compound & space group & case & functional & result \\
\hline
Ag2BiBr2F3 & #12 & (401) slab & r²SCAN & specific surface energy 0.13 J/m2 \\
HfZrC2 & R-3m & - & r²SCAN & formation enthalpy -1.04 eV atom⁻¹ \\
FeNbSn & #216 & (100) slab & r²SCAN & specific surface energy 1.89 J/m2 \\
GeO8Sn3 & #65 & (111) slab & r²SCAN & specific surface energy 1.54 J/m2 \\